Computed values

Si(110) slab with a single H atom adsorbed on every top-layer atom, band of the antisymmetric C-H stretch of CH3 bonded to Si (6 modes per cell) at the reacting site after the step Si-H* + SiMe3(NMe2) → Si-SiMe3* + HNMe2, A_cell = 1.3 nm²; r2SCAN+rVV10 (remark: not checked against measurements; the product may have lower forms); IR intensity per cell with the field normal to the surface 13 km/mol